DFT results

crystal & symmetry & system & method & remark & electron band mass [mₑ] \\
\hline
ordered Al$_{0.75}$In$_{0.25}$N & Pm$\bar{3}$m & ε = -3% along [110], all other strain components zero & SCAN & - & 0.37 \\
ordered In$_{0.5}$Al$_{0.5}$As & F$\bar{4}$3m & - & PBEsol & - & 0.04 \\
TiGeO4 & P-421m & - & PBE+U & - & 1.48 \\
2H-WSe$_2$ & - & ε = +2% along [1$\bar{1}$00], all other strain components zero & optB88-vdW & doubtful & 0.51 \\